First-principles data

GGA-PBEsol predicts that WMn4 (space group I4/m) has a net magnetic moment μ of 0.85 μB/atom.